Simulation summary

α-quartz SiO2(0001) with 9.7 geminal silanols per nm², then modified (added HF: 0.7 per nm²), recoil ejection of F from the surface, kick along the outward normal to the F atom, which has 1 F-Si bond to the surface and lies 2.44 Å below the highest atom, 1.44 nm² cell at 0 K, one trajectory after a recoil of 10.22 eV by r2SCAN molecular dynamics => magnetic moment within the F's atomic spheres (at 57.2 fs) 0.43 μB, magnetic moment within the F's atomic spheres (at 70.7 fs) 0.43 μB
the gas-phase dissociative electron attachment e⁻ + Ta(NtBu)(NMe2)3 → Ta(NtBu)(NMe2)2 + NMe2⁻ by B2GP-PLYP-D3(BJ)//ωB97X-D3(BJ) (remark: not checked against measurements) => thermochemical threshold energy at 0 K 3.65 eV